Computed values

An ultrathin sheet of ordered InTe0.5S0.5 [R3m, #160] (2 layers) was studied in DFT-LDA, where its computed bandgap equals 0.40 eV.
Within GGA-PBEsol, a P dopant on a Ga site (PGa) in InGaO3 II (1 in 6) is found to have a substitution energy E_sub of 2.69 eV.
Within GGA-PBEsol, La2YLuO4Te2 [Amm2] is found to have a polycrystalline longitudinal elastic wave velocity v_l of 4.165 km/s, a transverse elastic wave velocity in the polycrystal of 2.156 km/s and a Debye temperature from elastic wave velocities of 265.4 K.
Within optB88-vdW, V substituting for Ti in CsNaTiO3 [Cmcm] (1 in 8) (remark: doubtful) is found to have a computed largest spacing between adjacent energy levels near the Fermi level of 2.654 eV.
Within r2SCAN+rVV10, MnCo5Ga4 [P4/mmm, #123] (remark: doubtful: it includes the strain energy of another functional's geometry) is found to have an E_f of -0.23 eV/atom.
Within r²SCAN, neutral antisite Al on the vanadium sublattice (Al_V) in VCo9Al2 [P4/mmm, #123] (48-atom cell, from the pure elements) (remark: doubtful) is found to have an E_f of -0.62 eV.
An ultrathin sheet of ordered Zr0.75Ti0.25Se0.5Te1.5 [P2/m, #10] (2 layers) was studied in MVS, where its density of electronic states g(E) within roughly 0.2 eV on either side of the Fermi level equals 0.200 states/eV per atom.
A Pb dopant on a Bi site (PbBi) in ZnBi2O4 [C2/m, #12] (1 in 8) was studied in GGA-PBEsol (remark: doubtful: the cell's symmetry or starting geometry may have kept it from a lower structure), where its substitution energy E_sub equals 1.29 eV.